Crystal  Space group  Method  Formation energy [eV per atom]
ZnGeF4  P21  r2SCAN  -2.37